Computed values

HCHO adsorbed on Ir(111)-(2×2)-O with 0.25 ML O in fcc hollows, coverage 0.98 per nm², intact by vdW-DF2 (remark: at best metastable, as a reacted form is lower in r2SCAN+rVV10) → shortest C-Ir bond length between adsorbate and surface 2.16 Å